Crystal & Space group & Case & Theory & Remark & Bulk modulus [GPa] & experiment \\
\hline
tetragonal TiHfSr2O6 & No. 83 & - & SevenNet-0 (machine-learned potential) & - & 162 & - \\
orthorhombic FeZnO2 & No. 47 & - & PET-OMat-S (machine-learned potential) & doubtful & 148 & - \\
hexagonal GaTlSeTe & No. 187 & - & DFT (LDA) & - & 31 & - \\
zinc-blende GaSb & F-43m & at 4 GPa & PBE+D3(BJ) & - & 69 & GaSb (F-43m) at ambient pressure: bulk modulus = 57.4 GPa (single crystal, 302 K, from single-crystal elastic constants) \\
trigonal Mg3SSeTe & No. 156 & - & DFT-PBE & - & 43 & - \\
orthorhombic VMo3S8 & No. 25 & - & GFN1-xTB (tight binding) & doubtful: it relaxed to a cell whose proportions differ from the given one's by over 8% & 48 & - \\
trigonal AlIn2Cu3O6 & No. 164 & - & SevenNet-l3i5 (machine-learned potential) & - & 143 & - \\
trigonal Al2InP2Sb & No. 156 & - & DFT-PBEsol & - & 66 & - \\